Within PBE0-D3(BJ)//ωB97X-D3(BJ), the gas-phase dissociation ZrOBr → ZrBr + O (remark: not checked against measurements; a ground state's spin is unsure) is found to have a bond dissociation energy D_0 of 7.63 eV.